Compound & System & Functional & Remark & ⁷¹Ga QCC (C_Q) [MHz] \\
\hline
low-density amorphous structure of InGaZnO4 at 5.53 grams per cubic centimetre & Ga atom (bonded to 4 O; 2.84 Å from the defect) at an O vacancy (charge 0; the missing O was bonded to 1 In, 1 Ga and 1 Zn; nearest metals Ga at 1.5 Å, Zn at 1.7 Å, In at 2.1 Å, Ga at 2.8 Å and Ga at 3.3 Å) & LAK on r2SCAN geometries & such values missed their lab check; a learned potential made the glass & 15.1 \\